At the evGW0 from r2SCAN level, chalcopyrite As2BeSi shows a least direct gap by evGW0 of 2.00 eV.

According to hybrid DFT (HSE06), SSe3Zn4 in R3m, rhombohedral has a calculated least direct gap of 2.40 eV, a density of 4.93 g/cm³ and an energy above competing phases of 10 meV/atom.

At the r2SCAN+rVV10, with HSE06's ε∞ level, Br6GdKNa2 in R3, rhombohedral shows a largest coupling of a longitudinal thickness vibration of 1.6 %, a largest longitudinal piezoelectric voltage coefficient of 194.2 mV m/N, a largest harvesting figure e31,f²/ε of 0.2 GPa and a largest coupling of a shear thickness vibration of 1.7 %.

At the r2SCAN+rVV10 level, Mg3Se4Zn in Pmn2_1, orthorhombic shows a bulk modulus of 54 GPa.